Simulation summary

1. BaSrPt10 (space group Pmmm): DFT-r2SCAN formation energy -0.58 eV atom⁻¹
2. Cs2Rb2CdAs2 (space group R-3m, No. 166): r2SCAN+rVV10 in-plane electron effective mass m*ab 0.29 m₀, electron effective mass me* along the c direction 0.31 m₀